We ran r²SCAN+rVV10 on NiV (101) in P4/nmm, no. 129 (10.3-Å-thick slab) and found that its computed Eg is 0.0 eV. We ran HSE06 on Au2TlKI4 in I222, no. 23 and found that its computed Eg is 3.5 eV. We ran HSE06 on MoNb (311) in Fd-3m, no. 227 (7.7-Å-thick slab) and found that its computed Eg is 0.0 eV. We ran DD-RSH-CAM on Cu4Y4O4SeS3 in I4mm, no. 107 and found that its computed Eg is 3.2 eV. When CaSr2P4 (010) in Fdd2, no. 43 (4.3-Å-thick slab) is calculated with HSE06, the computed Eg is 2.1 eV. When a thin (101)-oriented layer of RhFeTa4 (~8 Å thick, outermost Fe replaced by Mn) is calculated with HSE06, the computed Eg is 0.0 eV. When WTaN in P4/nmm, no. 129 is calculated with rev-vdW-DF2, the computed Eg is 0.0 eV. We ran M06-SX on AgNa2Cl3 in Fmmm, no. 69 and found that its computed Eg is 3.8 eV. When CrMnRuAs in F-43m is calculated with HSE06 (remark: doubtful), the computed Eg is 0.0 eV. When HfNiAs2 (001) in Pnma, no. 62 (6.5-Å-thick slab) is calculated with HSE06, the computed Eg is 0.0 eV. We ran r2SCAN on SnZnCu2SeSTe2 in Cm, no. 8 and found that its computed Eg is 0.0 eV. We ran HSE06 on NiPtSb4 in P2/m, no. 10 and found that its computed Eg is 0.0 eV. When GaPd2Sr (10-10) in P6_3/mmc, no. 194 (11.3-Å-thick slab) is calculated with HSEsol, the computed Eg is 0.0 eV. We ran r2SCAN on the (110) surface of Ag3Cu7 in Pmmm (8.1 Å film) and found that its computed Eg is 0.0 eV. When InSc2Mg in Pmmm, no. 47 is calculated with r2SCAN, the computed Eg is 0.0 eV. We ran HSE06 on Hg2Zn6S6TeSe in Pm and found that its computed Eg is 0.4 eV. We ran HISS on a thin (101)-oriented layer of InAg2 (around 8 Å thick, {610} surface in the parent cubic setting, substitutional Bi on the outermost In sites) and found that its computed Eg is 0.0 eV. When the (11-20) surface of In4GaTe3Se2 in R-3m (8.4 Å film) is calculated with HSE06, the computed Eg is 0.0 eV. When RhCaAsF (100) in P4/nmm, no. 129 (10.0-Å-thick slab) is calculated with HISS, the computed Eg is 0.0 eV. We ran MVS on AgRbF2 (11-20) in R-3m, no. 166 (12.3-Å-thick slab) and found that its computed Eg is 3.1 eV. We ran PBEsol on the (111) surface of Co3Pd in Pm-3m (4.1 Å film) and found that its computed Eg is 0.0 eV. When the (010) surface of NbVC in C2/m (9.0 Å film) is calculated with HISS, the computed Eg is 0.0 eV. When the (100) surface of SrScPd2Al in I-4m2 (6.4 Å film) is calculated with HSE12s+SOC, the computed Eg is 0.0 eV. We ran HSE06 on the (010) surface of HfZr2MoC4 in C2/m (6.4 Å film) and found that its computed Eg is 0.0 eV.